{"formula": "(110)-oriented Mg3Y4Ru2 surface", "sg": "P2/m, no. 10", "case": "slab thickness = 3.4 Å", "xc": "HSE06", "density of states N(E) averaged over approximately EF ± 0.2 eV [states/eV per atom]": 0.603}